* H/Si(001)-(2×1), H-covered everywhere but the reaction site, reaction SiH3Cl(g) → SiH2Cl* + H* (dissociative adsorption) at the two atoms of one dimer (bare Si and bare Si), 2.36 nm² supercell: transition-state theory on HSE06-D3(BJ)//r2SCAN+rVV10 with a ωB97M-V cluster correction (remark: r2SCAN+rVV10 missed its lab check on barriers) common logarithm of the barrier-crossing frequency per free site, in s⁻¹, from the gas at 1 Torr and 400 °C 3.5, common logarithm of the barrier-crossing frequency per free site, in s⁻¹, from the gas at 1 Torr and 600 °C 3.1, common logarithm of the barrier-crossing frequency per free site, in s⁻¹, from the gas at 1 Torr and 800 °C 2.9, common logarithm of the barrier-crossing frequency per free site, in s⁻¹, from the gas at 1 Torr and 1000 °C 2.8, log10 of the surface reaction rate constant in s⁻¹, starting from the adsorbed state, at 400 °C 11.2, log10 of the surface reaction rate constant in s⁻¹, starting from the adsorbed state, at 600 °C 11.4